At the HSE06 level, the (100) LaRhPdSi2 surface (I-4m2, no. 119) (8.3 Å slab) shows an electronic density of states near the Fermi level (within about 0.2 eV) of 0.379 states/eV per atom. According to HSE06, ThCr2Si2-type HoFe2Si2 (I4/mmm, no. 139) has an electronic density of states near the Fermi level (within about 0.2 eV) of 0.225 states/eV per atom, a spin polarization near EF of -2.51 % and a largest on-site spin moment of 4.003 Bohr magnetons.